{"formula": "monoclinic ZrO2", "sg": "P21/c", "case": "Cl on O's site next to a vacancy of O, charge -2, spin 1/2, on the O site with 4 Zr at a mean 2.21 Å and the O site with 3 Zr at a mean 2.09 Å, about C1 symmetry, nucleus: Zr with 6 O at 2.10 to 2.30 Å, with the most spin", "xc": "hybrid DFT (HSE06)", "remark": "hardly checked against measurements for such a metal; the orbital term is left out, and may be large; the isotropic part lacks core polarization", "b(⁹¹Zr) (axial hf coupling, A∥ = a + 2b) [MHz]": 6.64}